Computed values

Compound, Case, Theory, Remark, Result
the reaction MoO(H2O)N* → MoON* + H2O* on Mo/N-terminated β-Mo2N(001), -, rev-vdW-DF2, -, "breaking Mo-O bond distance at the TS 2.84 Å; magnitude of the imaginary frequency at the transition state in the rigid-slab approximation 135 1/cm; net QTAIM charge on the adsorbate in the transition state -1.07 e; ZPE correction to Ea,fwd -0.04 eV"
the reaction MoOCl4* → MoCl4* + O* on Mo(110) precovered with 8.0 Cl per nm², 1.12 nm² cell, rev-vdW-DF2, "the layer rearranges into a higher form than its reference, and a lower one may exist", "breaking Mo-O bond distance at the TS 2.91 Å; magnitude of the imaginary frequency at the transition state in the rigid-slab approximation 35 1/cm; net QTAIM charge on the adsorbate in the transition state -1.38 e; ZPE correction to Ea,fwd -0.01 eV"
dissociation of adsorbed MoO2Cl into MoOCl* and O* on Si-terminated t-MoSi2(112) (tetragonal), -, rev-vdW-DF2, the saddle has no imaginary mode on a rigid slab, "breaking Mo-O bond distance at the TS 2.22 Å; net QTAIM charge on the adsorbate in the transition state -2.11 e; ZPE correction to Ea,fwd -0.02 eV"